Calculated properties

compound, symmetry, theory, remark, E_form [eV/atom]
HgIn2Se4, I-4, r²SCAN, -, -0.59
Sr2ZnO3, P-3m1, SevenNet-l3i5 (machine-learned potential), -, -2.14
V6C3N, R3, vdW-DF-C09, doubtful: it includes the strain energy of another functional's geometry, -0.81
Sn2Ta2Se7Te, Pm, PET-OMAD-S (machine-learned potential), doubtful: it includes the strain energy of another functional's geometry, -0.47
Sc4LiAg3, P4/mmm, PET-OMAD-S (machine-learned potential), -, -0.18
Ti5Ir6Cu, Immm, BEEF-vdW, doubtful: it includes the strain energy of another functional's geometry, -0.75
KSc2Br6, P-31m, LDA, doubtful: it includes the strain energy of another functional's geometry, -1.97
C8H4F2O2, C2/c, SevenNet-0+D3(BJ) (machine-learned potential), doubtful: it relaxed to a cell whose proportions differ from the given one's by over 8%, -0.32